Simulation summary

formula & symmetry & functional & result \\
\hline
Mn₃Cr(PO₄)₆ & R3 & r²SCAN+U & mean Bader charge (Mn) 2.17 e; mean Bader charge (Cr) 2.35 e; mean Bader charge (P) 3.90 e; mean Bader charge (O) -1.34 e \\
matteuccite (NaHSO₄·H₂O) & - & DFT (r2SCAN) & mean Bader charge (Na) 0.91 e; mean Bader charge (H) 0.64 e; mean Bader charge (S) 4.05 e; mean Bader charge (O) -1.37 e \\
La2Ir4CuP3 & P-4m2 & DFT (r2SCAN) & mean Bader charge (La) 1.62 e; mean Bader charge (Ir) -0.65 e; mean Bader charge (Cu) 0.14 e; mean Bader charge (P) -0.26 e \\
MnRhSn & P6₃/mmc & DFT (r2SCAN) & mean Bader charge (Mn) 0.72 e; mean Bader charge (Rh) -1.01 e; mean Bader charge (Sn) 0.30 e \\
V₂MoPt₈ & C2/m & DFT (r2SCAN) & mean Bader charge (V) 1.35 e; mean Bader charge (Mo) 1.28 e; mean Bader charge (Pt) -0.50 e \\
LuFe6Ge6 & P6/mmm & DFT (r2SCAN) & mean Bader charge (Lu) 1.57 e; mean Bader charge (Fe) 0.14 e; mean Bader charge (Ge) -0.40 e \\
Cr₂TiSe₄ & C2/m & DFT (r2SCAN) & mean Bader charge (Cr) 1.20 e; mean Bader charge (Ti) 1.50 e; mean Bader charge (Se) -0.98 e \\
Nb₄AuC₂As & P6̄m2 & DFT (r2SCAN) & mean Bader charge (Nb) 1.50 e; mean Bader charge (Au) -1.11 e; mean Bader charge (C) -1.90 e; mean Bader charge (As) -1.11 e \\
Zn₂NiWO₆ & P2₁/c & r²SCAN+U & mean Bader charge (Zn) 1.39 e; mean Bader charge (Ni) 1.38 e; mean Bader charge (W) 3.20 e; mean Bader charge (O) -1.23 e \\
CsKMnI₄ & P2₁/m & r²SCAN+U+rVV10 & mean Bader charge (Cs) 0.84 e; mean Bader charge (K) 0.84 e; mean Bader charge (Mn) 1.14 e; mean Bader charge (I) -0.70 e \\
RuIr₃Ga₄ & I4/mmm & DFT (r2SCAN) & mean Bader charge (Ru) -0.47 e; mean Bader charge (Ir) -0.95 e; mean Bader charge (Ga) 0.83 e \\
ScTiCoRu & P4mm & DFT (r2SCAN) & mean Bader charge (Sc) 1.47 e; mean Bader charge (Ti) 1.38 e; mean Bader charge (Co) -1.27 e; mean Bader charge (Ru) -1.58 e \\
CoAl₃ & P4₂/mnm & DFT (r2SCAN) & mean Bader charge (Co) -4.59 e; mean Bader charge (Al) 1.53 e \\
LaMgCo & Cmcm & DFT (r2SCAN) & mean Bader charge (La) 1.14 e; mean Bader charge (Mg) 0.08 e; mean Bader charge (Co) -1.22 e \\
Tl₄PbSe₃ & P4/ncc & r²SCAN+rVV10 & mean Bader charge (Tl) 0.45 e; mean Bader charge (Pb) 0.88 e; mean Bader charge (Se) -0.90 e \\
TiVB₂ & Amm2 & DFT (r2SCAN) & mean Bader charge (Ti) 1.41 e; mean Bader charge (V) 0.96 e; mean Bader charge (B) -1.18 e \\